We ran HSE on Ge on Al's site in ScAl7N8 (Cm) (an ordered alloy, on the 2a site with 4 N neighbours at a mean 1.91 Å) and found that its dNN(Ge–N) at q = +1 is 1.85 Å, its off-center distance of the Ge dopant, charge state +1 is 0.00 Å, its dNN(Ge–N) at q = -1 is 1.97 Å, its off-center distance of the Ge dopant, charge state -1 is 0.24 Å, its dNN(Ge–N) at q = -3 is 2.12 Å and its off-center distance of the Ge dopant, charge state -3 is 0.47 Å.